DFT results

When CaMnP2O7 [P-1, no. 2] is calculated with DFT-PBEsol, the largest spin moment on one atom is 4.338 μB.
We ran DFT-r2SCAN on the (001) surface plane of BaSiSe3 [C2/m, no. 12] (10.7 Å film) and found that its surface energy is 0.16 J/m².
When Mg2Cd2STe3 [Cm, no. 8] is calculated with DFT-PBEsol, the transverse speed of sound in a polycrystal is 1.716 km/s and the elastic Debye temperature is 183.2 K.
We ran mBEEF on the (10-10) surface plane of Mg3Pd2Ag3 [P-62m, no. 189] (18.8 Å film) and found that its work function is 4.11 eV.
When a (101) film of La3Ta2N6 (about 12 Å thick, with Cr for the outermost Ta) is calculated with DFT-r2SCAN, the density of states within about 0.2 eV of the Fermi level is 0.141 states/eV per atom, the spin polarisation near the Fermi level is 64.34 % and the largest spin moment on one atom is 2.039 μB.
When TlSe-type InGaTe2 [I4/mcm, no. 140] is calculated with DFT-HSE06, the calculated widest gap near the Fermi level is 0.311 eV and the calculated gap between filled and empty levels is 0.311 eV.
We ran DFT-r2SCAN on Sc2Se2Te [Immm, no. 71] and found that its mean electron effective mass is 0.59 electron masses.
When a neutral I monovacancy (next to 1 Mg and 2 V) in a sheet of MgVI4 (36-atom cell, from the pure elements) is calculated with r2SCAN+D3(BJ) (remark: doubtful: it includes the strain energy of another functional's geometry), the formation energy is 3.61 eV.
We ran DFT-r2SCAN on the (100) surface of BaI4 [P-1] (5.7 Å film) and found that its ionization potential is 6.56 eV.
We ran DFT-r2SCAN on a La-for-Sc substitution in rock-salt ScS (1 in 16) and found that its density of states within about 0.4 eV of the Fermi level is 0.554 states/eV per atom.
When the (0001) surface plane of NiSn3 [P63/m, no. 176] (7.9 Å film) is calculated with BLYP, the work function is 3.76 eV.
We ran DFT-PBEsol on a neutral C monovacancy (site 6 of 8) in Ti3Si5C8 [Pm, no. 6] (32-atom cell, from the pure elements) and found that its formation energy is 1.79 eV.
When neutral Xe at an interstitial site in TlCrF6 [R-3, no. 148] (32-atom cell) is calculated with DFT-HSE06, the calculated widest gap near the Fermi level is 2.838 eV, the calculated gap between filled and empty levels is 2.838 eV, the net spin moment of the cell is 12 μB and the largest spin moment on one atom is 2.860 μB.
We ran DFT-HSE06 on a neutral Al-on-Ge antisite defect in Y3CuAl3Ge2 [P31m, no. 157] (27-atom cell, from the pure elements) (remark: doubtful: it includes the strain energy of another functional's geometry) and found that its formation energy is 0.89 eV.
When an Au-for-Zr substitution in AlB2-type ZrB2 [P6/mmm, no. 191] (1 in 8) is calculated with BLYP, the density of states within about 0.4 eV of the Fermi level is 0.167 states/eV per atom.
We ran DFT-r2SCAN on an Au-for-Ir substitution in ZrTaIr2 [P4/mmm, no. 123] (1 in 16) and found that its density of states within about 0.4 eV of the Fermi level is 0.693 states/eV per atom.